Computed values

| Formula | Symmetry | System | Method | Remark | Smallest-magnitude principal value of the ¹⁷O hyperfine tensor [MHz] | Oxygen-17 hyperfine interaction tensor eigenvalue with the middle absolute value [MHz] | ¹⁷O HFC principal value A_ii (greatest in magnitude) [MHz] | Core contribution to the ¹⁷O Fermi contact term [MHz] |
|---|---|---|---|---|---|---|---|---|
| monoclinic HfO2 | - | lutetium-silicon pair (Lu_Hf–Si_Hf), charge 0, spin 1/2, about C1 symmetry, nucleus: O with 3 Hf at 2.11 to 2.16 Å and 1 O at 2.12 Å, with the most spin | HSE06 hybrid DFT | a lower, rearranged state exists | 3.43 | 3.89 | -236 | 68.3 |
| monoclinic ZrO2 | P2_1/c | tantalum-hydrogen pair (Ta_Zr–H_i), charge -1, spin 1/2, about C1 symmetry, nucleus: O with 3 Zr at 2.14 to 2.23 Å and 1 Ta at 2.23 Å, 2.23 Å from the atom with the most spin | HSE06 hybrid DFT | - | 2.52 | 4.67 | -6.38 | 1.03 |
| sapphire (Al2O3) | - | hafnium-magnesium pair (Hf_Al–Mg_Al), charge +1, spin 1/2, about C1 symmetry, nucleus: O with 4 Al at 1.89 to 2.07 Å, 2.37 Å from the atom with the most spin | HSE06 hybrid DFT | - | 11.8 | 12.0 | -138 | 41.8 |